DFT results

[r²SCAN] amorphous In-Zn oxide (In:Zn = 1:1), O atom (bonded to 3 In and 1 Zn; 3.01 Å from the defect) at an O vacancy (charge 0; the missing O was bonded to 1 In and 3 Zn; nearest metals Zn at 1.4 Å, Zn at 1.8 Å, Zn at 1.9 Å, In at 2.3 Å and Zn at 3.0 Å) (remark: such values missed their lab check; a learned potential made the glass): quadrupole coupling C_Q of ¹⁷O = 2.29 MHz, field-gradient asymmetry η = 0.47
[transition-state theory on PBEsol with r²SCAN+rVV10's prefactor] single molybdenum adatom on the (110) surface of tantalum whose outermost layer is 25 at.% molybdenum (remark: not checked against measurements; the added element's arrangement is assumed): rate per path of hopping in the easiest direction (25 °C) = 3.3e-07 s⁻¹, rate per path of hopping in the easiest direction (100 °C) = 0.0021 s⁻¹, rate per path of hopping in the easiest direction (250 °C) = 48 s⁻¹, rate per path of hopping in the easiest direction (400 °C) = 12000 s⁻¹
[r²SCAN ΔSCF] IGZO (space group P2/m), nearest-neighbor Al_Ga–v_Zn pair, Ga and Zn ordered in rows, charge -2, atom: Al with 5 O at 1.76 to 2.10 Å, part of the defect (remark: such values missed their lab check, which had only other elements): core-level Al 2p binding-energy shift (relative to Al on Ga's site at charge 0) = -0.82 eV, initial-state part of the Al 2p shift (relative to Al on Ga's site at charge 0) = -0.84 eV, final-state (screening) part of the Al 2p shift (relative to Al on Ga's site at charge 0) = 0.02 eV
[PBE0-D3(BJ)//ωB97X-D3(BJ)] oxidative addition reaction Ru(dmbd)(CO)2 + CH3CH2I → Ru(C2H5)(dmbd)I(CO)2 in the gas phase, dmbd: 2,3-dimethylbutadiene (remark: the same calculation in ωB97M-V missed its lab check on transition metals' reaction enthalpies): reaction enthalpy at 298 K = -87.7 kJ/mol
[r²SCAN ΔSCF on r²SCAN+rVV10 geometries] amorphous HfO2 bearing 6.7 OH groups per square nanometer, surface Hf atom (bonded to 6 O, and to F of the adsorbate; 3.1 Å below the adsorbate-free surface's top heavy atom) beside intact adsorbed SiF4, surface concentration Γ = 0.84 nm⁻² (remark: its lab check passed, but had no case like this; one small patch, and a learned potential made the glass; less sure for a transition metal in a compound): core-level Hf 4f7/2 binding-energy shift (relative to the substrate's own line) = 0.72 eV, initial-state part of the Hf 4f7/2 shift (relative to the substrate's own line) = 0.56 eV, final-state (screening) part of the Hf 4f7/2 shift (relative to the substrate's own line) = 0.16 eV
[r²SCAN+rVV10] Si2N2O with an amorphous structure, reaction Si-O + H2O → Si-OH + H-O of one molecule with one Si-O bond, scission of one 1.63 Å bond chosen for its low-lying transition state, with 3 O and 1 N around the attacked silicon and 2 Si subtending 122° at the leaving oxygen (remark: this method missed its lab check on reaction energies; a learned potential made the glass; the attacked bond doesn't fully break): free energy of reaction (each gas at 1 bar, 25 °C) = -0.02 eV, free energy of reaction (each gas at 1 bar, 400 °C) = 0.61 eV, free energy of reaction (each gas at 1 bar, 900 °C) = 1.41 eV
[r²SCAN+rVV10] unsupported 8-cation-layer (011) slab cleaved from ferroelectric o-ZrO2 (Pca21), bulk P along [001], HCl surface density of 1 per 38 Å² on each of the two faces (remark: not checked against measurements; it may have no barrier to the lower form; only metastable): mean cation Bader charge in cation layer 1 (counted from the polarization's positive face) = 2.61 e, mean cation Bader charge in cation layer 2 (counted from the polarization's positive face) = 2.68 e, mean cation Bader charge in cation layer 3 (counted from the polarization's positive face) = 2.67 e, mean cation Bader charge in cation layer 4 (counted from the polarization's positive face) = 2.68 e, mean cation Bader charge in cation layer 5 (counted from the polarization's positive face) = 2.68 e, mean cation Bader charge in cation layer 6 (counted from the polarization's positive face) = 2.68 e
[ωB97M-V//ωB97X-D3(BJ)] the gas-phase dissociative ionization e⁻ + NbFCl2 → NbCl2⁺ + F + 2 e⁻ (remark: not checked against measurements): thermochemical threshold energy at 0 K = 13.90 eV